{"formula": "TiSi5C6", "sg": "P3m1, #156", "xc": "DFT-PBEsol", "electron effective mass [m_e]": 0.52}
{"formula": "InGa3Se2S2", "sg": "P3m1, #156", "xc": "MACE-MPA-0+D3(BJ) (machine-learned potential)", "lowest zone-center optical phonon frequency (negative if imaginary) [1/cm]": 25.17}
{"formula": "CaCu5-type LaCo5", "xc": "PET-OMat-S (machine-learned potential)", "E_form [eV/atom]": -0.01}
{"formula": "iron platinum boride (FePt3B4)", "sg": "Cm, #8", "xc": "DFT-PBEsol", "theoretical band-gap energy [eV]": 0.00}